Simulation summary

crystal  system  method  remark  relative contribution of the named vibration to the band [%]
(101) surface of α-cristobalite SiO2 with 4.9 Q³ silanols/nm²  band of the bend of OH bonded to Si (mixed with the Si-O stretch of OH bonded to Si; motion of the slab's own bonds; 4 modes per cell) at the reacting site after the step O-H* + SiMe3Cl → O-SiMe2Cl* + CH4, computational cell 1.6 nm² in area  r2SCAN+rVV10  the product may have lower forms  53